DFT results

aluminum nitride (AlN) (P6_3mc), oxygen interstitial at an a-type edge dislocation threading along [0001], Burgers vector 1/3⟨11-20⟩, line along [0001], glide plane (1-100), core structure: 4 ring, one defect per 10.0 Å of line; r2SCAN (remark: this method missed its lab check in Si; the clean core has a lower form, which was corrected for; the core shifts or is rebuilt, so it depends on the defects' spacing); binding energy to the dislocation (positive if they attract, Fermi level 0.56 eV above the valence band): 4.28 eV; binding energy to the dislocation (positive if they attract, Fermi level 3.09 eV above the valence band): 5.02 eV
α-cristobalite SiO2(101) at a hydroxyl coverage of 4.9 nm⁻² (one OH per silanol Si), reaction O-H* + Ti(OtBu)4 → O-Ti(OtBu)3* + tBuOH (first ligand exchange), A_cell = 1.63 nm²; rev-vdW-DF2//r2SCAN+rVV10 (remark: not checked against measurements); adsorption energy before reaction (negative if bound): -1.21 eV; reaction energy (from the separated reactants to the separated products): -0.98 eV; reaction energy (from the separated reactants to the separated products, at the best site found): -1.07 eV; reaction energy (from the separated reactants to the adsorbed products, before desorption): -0.81 eV; desorption energy of the gaseous product: -0.18 eV
amorphous In-Zn oxide (In:Zn = 5:1), O atom (bonded to 4 In at 2.13 to 2.28 Å), defect-free, quenched sample 3; LAK on r2SCAN geometries (remark: such values missed their lab check; a learned potential made the glass); quadrupole coupling C_Q of ¹⁷O: 3.33 MHz
Nb2O5 glass, reaction Nb-O + HF → Nb-F + H-O of one molecule with one Nb-O bond, scission of a representative 1.9 Å bond, with 6 O around the attacked niobium and 3 Nb around the leaving oxygen, whose other bonds lie 106° and 131° from it; r2SCAN on r2SCAN+rVV10 geometries (remark: barely checked against measurements; a learned potential made the glass; other bonds change too; probably about 0.2 eV too low, to judge by coupled cluster on molecules; the search is unsure in glasses with a metal; includes the molecule's move from another atom, where it may react more easily; the attacked bond doesn't fully break); activation barrier (from the molecule's lowest state beside the bond): 0.61 eV
ruthenium metal (Ru) (P6_3/mmc), cleavage along a (0001) plane doped with In at Ru sites, 3.95 In atoms/nm² (1 per 4 primitive surface cells), charge-neutral supercell, cleaved between atomic layers 2.13 Å apart; r2SCAN (remark: r2SCAN probably overstates the clean faces' magnetism); largest atomic magnetic moment (rigidly separated, far apart): 0.64 μB
ordered Hf0.5Zr0.5O2 (Pc), C at the O position neighboring Ti at the Hf position, polar orthorhombic phase, Hf and Zr in alternate (001) planes, charge +1, spin 1/2, on the O site with 2 Hf and 1 Zr at a mean 2.11 Å, about C1 symmetry, nucleus: C with 1 O at 1.38 Å, 1 Ti at 2.02 Å, 1 Hf at 2.29 Å and 2 Zr at 2.59 to 2.94 Å, part of the defect and with the most spin; HSE06 (remark: this charge is never the stable one); isotropic ¹³C hyperfine coupling a: 39.0 MHz; axial ¹³C hyperfine coupling b (A∥ = a + 2b): 54.0 MHz; net spin on the atom (in its Voronoi cell): 0.612 electrons; net s spin on the atom (in its PAW sphere): 0.016 electrons; net p spin on the atom (in its PAW sphere): 0.300 electrons
indium zinc oxide (amorphous, 1 In per 3 Zn), In atom (with a share of the trapped electrons; neighbours O at 2.21, 2.24 and 2.31 Å; nearest metal Zn at 2.84 Å; 2.73 Å from the defect) at interstitial H (charge -1; as a hydroxyl; nearest metals Zn at 2.3 Å, Zn at 2.4 Å, Zn at 2.4 Å, In at 2.7 Å and Zn at 2.8 Å); r2SCAN (remark: not checked against measurements; a learned potential made the glass; it may ionize in a larger cell; metals trap two of the electrons, and in HSE06 such forms are almost never as stable as charge +1; includes a lasting rearrangement of the glass; without the cell's charged background, about 0.2 eV higher per unit of positive charge; with the core hole its sign may differ); initial-state In 1s binding-energy shift (relative to its element's mean in the defect-free film): 0.46 eV; initial-state In 1s binding-energy shift (relative to the same atom without the defect): 0.34 eV
β-Si3N4(10-10) covered with NH2 (4.5 nm⁻²) and NH (4.5 nm⁻²), band of the Hf-Cl stretch of Cl bonded to Hf (the lower in wavenumber of 2 such; one mode per cell) at the reacting site after the step N-H* + HfCl4 → N-HfCl3* + HCl, 1.3 nm² per periodic cell; PBEsol (remark: not checked against measurements; the product may have lower forms; less sure, as it couples to atoms that were held; rough, from few k-points); infrared intensity (per cell, summed over both in-plane directions): 50 km/mol
OH-terminated amorphous InGaZnO4 (6.9 OH nm⁻²), reaction OH* + aniline → NHPh* + H2O (surface group's replacement), A_cell = 1.16 nm²; HSE06-D3(BJ)//r2SCAN+rVV10 (remark: not checked against measurements; a higher saddle may lie on the way; one patch of a glass that a learned potential made; other bonds change too; the barrier may be largely the molecule's release from another site; the path ends above the lowest product, and the step's own rise may be far lower); overall barrier (largest rise from any state to a later one, desorption included): 1.33 eV
amorphous In-Ga-Zn-O (In:Ga:Zn = 1:1:2), O atom (bonded to 3 In at 2.05 to 2.07 Å), melt-quench model no. 7, without defects; LAK on r2SCAN geometries (remark: such values missed their lab check; a learned potential made the glass); quadrupole coupling C_Q of ¹⁷O: 4.51 MHz
silicon (Si) (Fd-3m), interstitial As in the core of the full 60° dislocation, Burgers vector 1/2⟨110⟩, line along ⟨110⟩, glide plane (111), core structure: glide set, with a 5/7 ring and its core atoms paired along the line, one defect per 15.4 Å of line; r2SCAN (remark: this method missed its lab check; the clean dislocation would itself be charged); binding energy to the dislocation (positive if they attract, charge 0): 2.90 eV
hafnium monocarbide (HfC) (Fm-3m), sheared along [11-2] on (111), cell otherwise free to relax; r2SCAN; true shear stress (at 1.4% shear strain): 2.87 GPa; true shear stress (at 3.5% shear strain): 7.24 GPa; true shear stress (at 7% shear strain): 14.5 GPa; true shear stress (at 10.5% shear strain): 21.6 GPa; true shear stress (at 14% shear strain): 28.4 GPa; true shear stress (at 17.5% shear strain): 34.6 GPa
monoclinic HfO2 (P21/c), Ba on Hf's site next to Ta on Hf's site, charge -2, spin 1/2, about C1 symmetry, nucleus: Hf with 7 O at 2.04 to 2.24 Å, 4.02 Å from the atom with the most spin; DD-PBE0 on HSE06 geometries; net spin on the atom (in its Voronoi cell): 0.004 electrons
hydroxylated monoclinic ZrO2(-111), with 4.5 bridging OH per nm², reaction O-H* + Zr(NEt2)4 → O-Zr(NEt2)3* + HNEt2 (first ligand exchange), A_cell = 1.33 nm²; RPBE//r2SCAN+rVV10 (remark: not checked against measurements; includes a rearrangement of the surface); adsorption energy before reaction (negative if bound): 1.18 eV
a shorted capacitor of wurtzite Al0.67Sc0.33N (0001) between Pt(111) electrodes, 8 cation planes thick, ordered alloy with zigzag chains of the rarer cation, fcc Pt strained to fit the film, abrupt single-domain model, with Hf in place of all the outermost cations at its top interface, polarized toward the top interface; r2SCAN+rVV10 (remark: not checked against measurements); out-of-plane electric field in the film (negative if it opposes the polarization): -3.3 MV/cm
free-standing GeO2(110) thin film (rutile, P42/mnm, 6 cation layers), (2×1) surface supercell, unpassivated, 2 Sc_Ge + 1 V_O per 36 Å², dopants in the top cation layer; one-shot HSE06 on r2SCAN+rVV10 orbitals and geometries (remark: not checked against measurements; the k-mesh can miss a band edge); ionisation energy (face near the dopants): 8.11 eV; ionisation energy (far face): 9.07 eV; electron affinity (face near the dopants): 4.74 eV; electron affinity (far face): 5.70 eV; calculated band gap (counting any surface states): 3.4 eV
reaction RuCl4* → RuCl3* + Cl* on Al-terminated RuAl(100) precovered with 2.8 CH3CH(CH2)CH3 per nm², slab cell with a surface area of 1.07 nm²; harmonic transition-state theory on r2SCAN+rVV10//rev-vdW-DF2 (remark: the same calculation in rev-vdW-DF2 missed its lab check on clean surfaces' barriers; may be too fast, as any rise to the separated fragments isn't counted; may be bound too weakly, as this method favours another spin); log10 of the reaction probability per collision from the gas (300 °C, if the layer doesn't block it): 0.0
amorphous SiO2 on amorphous InGaZnO4 (model 2), O vacancy with added H (charge +1; 1.0 Å into the amorphous InGaZnO4 from the interface; nearest its centre are H at 0.0 Å, In at 1.9 Å and In at 2.1 Å) in a stack; PBEsol on HSE06 geometries (remark: atoms' shifts narrowly missed their lab check; one small model of the interface; includes a wider rearrangement of the stack); initial-state O 1s binding-energy shift caused by the defect (one atom 2.8 Å from the defect's centre, the 2nd highest in value of 3 sorts there): 0.43 eV; initial-state O 1s binding-energy shift caused by the defect (one atom 2.8 Å from the defect's centre, the highest in value of 3 sorts there): 0.55 eV; initial-state O 1s binding-energy shift caused by the defect (one atom 3.0 Å from the defect's centre): 0.33 eV; initial-state O 1s binding-energy shift caused by the defect (one atom 3.1 Å from the defect's centre): 0.29 eV; initial-state In 3d binding-energy shift caused by the defect (one atom 3.1 Å from the defect's centre): 0.33 eV; initial-state O 1s binding-energy shift caused by the defect (one atom 3.2 Å from the defect's centre): 0.51 eV
gallium zinc oxide (amorphous, 1 Ga per 1 Zn), H atom (neighbours Zn at 1.67 Å (which has 4 O), Zn at 1.68 Å (3 O); nearest O at 2.90 and 2.95 Å) at an O vacancy holding one H (charge +1; as H on metal; the missing O was bonded to 1 Ga and 2 Zn; nearest metals Zn at 1.7 Å, Zn at 2.0 Å, Ga at 2.9 Å, Ga at 3.0 Å and Ga at 3.4 Å); HSE06 on r2SCAN geometries (remark: such values missed their lab check, which had only other elements; a learned potential made the glass); quadrupole coupling C_Q of ²H: 0.066 MHz; field-gradient asymmetry η: 0.38
nickel monoaluminide (NiAl) (Pm-3m), Nb diffusion via vacancies, Al-site species + V_Al pair, chemical-potential range cut off by elemental precipitation or spontaneous vacancies, stability against other compounds not imposed; optB86b-vdW on r2SCAN geometries (remark: the same calculation in r2SCAN missed its lab check; an upper bound; diffusion in real samples may be far faster); activation energy of diffusion with equilibrium vacancies (Ni-rich): 2.36 eV; activation energy of diffusion with equilibrium vacancies (Al-rich): 3.43 eV
hfac* + H2O* → Hhfac* + OH* on Rh(100), Hhfac: hexafluoroacetylacetone (enol), hfac: hexafluoroacetylacetonate; harmonic transition-state theory on r2SCAN+rVV10//rev-vdW-DF2 (remark: the same calculation in rev-vdW-DF2 missed its lab check on barriers; a lower minimum lies just before the saddle); log10 of the forward rate constant in s⁻¹ (200 °C, per site at unit coverages): 10.9; log10 of the forward rate constant in s⁻¹ (300 °C, per site at unit coverages): 10.8; log10 of the forward rate constant in s⁻¹ (400 °C, per site at unit coverages): 10.7
substrate-free 1L-SnO with one adsorbed Al atom; HSE06 (remark: the defect holds the carrier little better than the perfect sheet does; the same atoms are lower as another defect; an unsure charge correction; such values missed their lab check); transition level above valence band (-1/-2): 4.27 eV; transition level below conduction band (-1/-2): -0.28 eV; transition level relative to the vacuum level (-1/-2): -1.83 eV
Zr adatom on W(100); r2SCAN+rVV10 (remark: the slab's magnetism may be an artefact); distance to the nearest W atom (at its lowest site): 2.74 Å; height above the clean surface's outermost atom (at its lowest site): 1.62 Å; Bader charge (at its lowest site): 0.74 e; magnitude of its Hirshfeld spin moment (at its lowest site): 0.00 μB
the gas-phase ligand exchange Ta(CH3)3Cl2 + AlCl3 → Ta(CH3)2Cl3 + Al(CH3)Cl2; collision theory for hard spheres 5 Å across (remark: not checked against measurements; no saddle was found, and the real rate may be far lower); log10 of an upper bound on the rate constant in cm³ molecule⁻¹ s⁻¹ (100 °C, high-pressure limit): -9.6; log10 of an upper bound on the rate constant in cm³ molecule⁻¹ s⁻¹ (200 °C, high-pressure limit): -9.6; log10 of an upper bound on the rate constant in cm³ molecule⁻¹ s⁻¹ (300 °C, high-pressure limit): -9.5; log10 of an upper bound on the rate constant in cm³ molecule⁻¹ s⁻¹ (400 °C, high-pressure limit): -9.5
tetragonal P42/nmc ZrO2 with La substituting 3.12% of the cation sites and Cl substituting 1.56% of the anion sites, cell and ions relaxed to zero stress, single Zr31LaO63Cl SQS cell; HSE06 on r2SCAN+rVV10 geometries (remark: not checked against measurements); highest filled level relative to the polar Pca21 phase's (aligned at the anions): -0.11 eV; lowest empty level relative to the polar Pca21 phase's (aligned at the anions): 0.23 eV
coherent, periodic (111) multilayer of perovskite-phase CaTiO3 and CaHfO3, 2 and 2 cation planes in turn, stress-free, space group Pc, pseudocubic axes a ≤ b ≤ c, single domain at 0 K and fixed strain; r2SCAN+rVV10 with PBEsol's Born charges and ε∞ (remark: this method missed its lab check; r2SCAN+rVV10 overestimates undoped CaTiO3's permittivity); permittivity between fields of ±1 MV/cm (normal to the layers): 52.2; polarization induced by 1 MV/cm (normal to the layers, in the stiffer sense): 4.50 μC/cm²; energy density stored at 1 MV/cm (normal to the layers, in the stiffer sense): 2.23 J/cm³; polarization induced by 1 MV/cm (normal to the layers, in the softer sense): 4.57 μC/cm²; energy density stored at 1 MV/cm (normal to the layers, in the softer sense): 2.28 J/cm³
indium zinc oxide (amorphous, 2 In per 1 Zn), O atom (bonded to 1 In and 2 Zn; 3.71 Å from the defect) at interstitial H (charge -1; as a hydroxyl; nearest metals Zn at 2.4 Å, In at 2.8 Å, In at 2.9 Å, In at 3.0 Å and In at 3.1 Å); r2SCAN (remark: not checked against measurements; a learned potential made the glass; metals trap two of the electrons, and in HSE06 such forms are almost never as stable as charge +1; without the cell's charged background, about 0.2 eV higher per unit of positive charge; with the core hole its sign may differ); initial-state O 1s binding-energy shift (relative to its element's mean in the defect-free film): -0.19 eV; initial-state O 1s binding-energy shift (relative to the same atom without the defect): 0.06 eV
amorphous In-Ga-Zn-O (In:Ga:Zn = 3:2:1), O atom (bonded to 4 In; 2.77 Å from the defect) at an O vacancy holding one H (charge +1; as H on metal; the missing O was bonded to 3 In; nearest metals In at 2.0 Å, In at 2.5 Å, In at 3.2 Å, In at 3.3 Å and Ga at 3.5 Å); r2SCAN (remark: not checked against measurements; a learned potential made the glass; without the cell's charged background, about 0.2 eV higher per unit of positive charge; with the core hole its sign may differ); initial-state O 1s binding-energy shift (relative to its element's mean in the defect-free film): -0.20 eV; initial-state O 1s binding-energy shift (relative to the same atom without the defect): 0.01 eV
HfO2/SiO2/strained-Si0.75Ge0.25(001) stack (Si in-plane lattice parameter), O atom (bonded to 2 Si at 1.66 Å with an angle of 157°; 1.4 Å from the defect's centre; 0.3 Å into the Si0.75Ge0.25 from the Si0.75Ge0.25/SiO2 interface at the channel's upper face) at a Si vacancy (charge -2; 1.7 Å into the Si0.75Ge0.25 from the Si0.75Ge0.25/SiO2 interface at the channel's upper face) in a stack; HSE06 ΔSCF (remark: atoms' shifts narrowly missed their lab check; one small model of the interface; the alloy is an ordered stand-in; atoms move off their sites; includes this model's interface dipole); core-level O 1s binding-energy shift (relative to the mean line inside the amorphous SiO2 on the channel's upper face without the defect): -1.88 eV
η2-CuAl(001) (Al/Cu-terminated, axes b < c < a) with a CH3C adlayer, slab cell with a surface area of 1.23 nm²; RPBE//rev-vdW-DF2 (remark: not checked against measurements; the surface itself rearranges); mean formation energy per adsorbate (4.9 per nm², against CH4(g) and H2(g)): 2.80 eV; mean formation energy per adsorbate (5.7 per nm², against CH4(g) and H2(g)): 2.95 eV; mean formation energy per adsorbate (8.1 per nm², against CH4(g) and H2(g)): 3.27 eV; mean formation energy per adsorbate (8.9 per nm², against CH4(g) and H2(g)): 3.49 eV
Ga-doped wurtzite ZnO with Ga on 12.5% of cation sites and charge-compensating vacancies on 6.25% of cation sites, zero stress, one Zn39Ga6O48 SQS supercell, coherent switching path through the planar layered-hexagonal structure; PBEsol (remark: the same calculation in r2SCAN+rVV10 missed its lab check; real films switch at far lower fields); intrinsic coercive field from the path's steepest slope (forward): 14.5 MV/cm; intrinsic coercive field from the path's steepest slope (backward): 12.2 MV/cm
HfO2/SiO2/strained-Si0.5Ge0.5(001) stack (Si in-plane lattice parameter), O atom (bonded to 2 Si at 1.64 to 1.65 Å with an angle of 167°; 2.6 Å into the amorphous SiO2 from the Si0.5Ge0.5/SiO2 interface at the channel's lower face) in a stack; PBEsol ΔSCF on HSE06 geometries (remark: atoms' shifts narrowly missed their lab check; one small model of the interface; the alloy is an ordered stand-in); core-level O 1s binding-energy shift (relative to the mean line inside the amorphous SiO2 on the channel's upper face): 0.12 eV; initial-state part of the O 1s shift (relative to the mean line inside the amorphous SiO2 on the channel's upper face): 0.31 eV; final-state (screening) part of the O 1s shift (relative to the mean line inside the amorphous SiO2 on the channel's upper face): -0.19 eV